Computed values

Crystal, Space group, measured, Theory, Anisotropic Eliashberg T_c [K]
tetragonal calcium nickel nitride, P42/mmc, -, anisotropic Eliashberg theory in PBEsol, 0.0
tetragonal Ba2Fe3CdAs4, P4/nmm, -, anisotropic Eliashberg theory in PBEsol, 0.0
rhombohedral Nb2Mn3Be, R-3m, -, anisotropic Eliashberg theory in PBEsol, 4.1
Ru7B3, P63mc, superconducting temperature 2.58 K, anisotropic Eliashberg theory in PBEsol, 14.1
orthorhombic NiPd6Se4, P21212, -, anisotropic Eliashberg theory in PBEsol, 0.2